crystal, space group, functional, remark, result
Tm10S19, "P4_2/n, tetragonal", HSE06, 4f levels left out, theoretical least direct gap 1.25 eV
ordered Ge0.4375Si0.5625, "P1, triclinic", r2SCAN, -, theoretical least direct gap 0.76 eV
SnIn2ZnSb4, "I-42m, tetragonal", HSE06, -, theoretical least direct gap 0.41 eV; theoretical band gap with spin-orbit coupling 0.15 eV; theoretical least direct gap with spin-orbit coupling 0.15 eV
Cs2LiAsBr6, Fm-3m, r2SCAN+rVV10, -, theoretical least direct gap 2.97 eV
Ba3U4O12, C2/m, HSE06, -, theoretical least direct gap 2.33 eV
CrCu2Ba2F12, "P-1, triclinic", r2SCAN+U, -, theoretical least direct gap 0.12 eV
BaZrP2O8, "P-3m1, trigonal", GW (G0W0@r2SCAN), -, theoretical least direct gap 7.14 eV; quasiparticle weight at valence top 0.79; quasiparticle weight at conduction bottom 0.83; theoretical band gap with spin-orbit coupling 7.09 eV; theoretical least direct gap with spin-orbit coupling 7.12 eV
CuHPO3·2H2O, P21/c, HSE06, -, theoretical least direct gap 4.40 eV
WFeZn2O6, "P2_1/c, monoclinic", HSE06, -, theoretical least direct gap 2.12 eV; theoretical band gap with spin-orbit coupling 2.04 eV
K2ScP2S7, P-1, HSE06, -, theoretical least direct gap 3.28 eV; theoretical band gap with spin-orbit coupling 3.24 eV
C2O2N2Br2, "P2_12_12_1, orthorhombic", HSE06, -, theoretical least direct gap 4.14 eV; theoretical band gap with spin-orbit coupling 4.13 eV
rock-salt EuS, Fm-3m, HSE06, -, theoretical least direct gap 0.59 eV
RaGeTeO6, "P-6c2, hexagonal", HSE06, -, theoretical least direct gap 5.03 eV; theoretical band gap with spin-orbit coupling 4.61 eV; theoretical least direct gap with spin-orbit coupling 4.96 eV
MnH3C7O3, "P-1, triclinic", HSE06, -, theoretical least direct gap 3.87 eV; theoretical band gap with spin-orbit coupling 3.86 eV
Hg4PbF10, "I4/m, tetragonal", HSE06, -, theoretical least direct gap 3.66 eV; theoretical band gap with spin-orbit coupling 2.89 eV; theoretical least direct gap with spin-orbit coupling 3.63 eV
MgLi14Si4, "I-42d, tetragonal", r2SCAN, -, theoretical least direct gap 0.38 eV